Calculated properties

* α-In<sub>2</sub>Se<sub>3</sub>-type Ga<sub>2</sub>S<sub>2</sub>Se QL, atomic order S-Ga-S-Ga-Se (bottom first), polar structure (tetrahedral metal below), homogeneous reversal with the lattice fixed, starting from tetrahedral metal below and octahedral above, s is the all-atom path length: r2SCAN+rVV10 (remark: not checked against measurements) V(top vacuum) − V(bottom vacuum) at s = 2.36 Å 0.43 V, V(top vacuum) − V(bottom vacuum) at s = 2.75 Å 0.73 V, V(top vacuum) − V(bottom vacuum) at s = 3.06 Å 1.01 V, V(top vacuum) − V(bottom vacuum) at s = 3.33 Å 1.25 V, V(top vacuum) − V(bottom vacuum) at s = 3.65 Å 1.50 V, V(top vacuum) − V(bottom vacuum) at s = 3.96 Å 1.66 V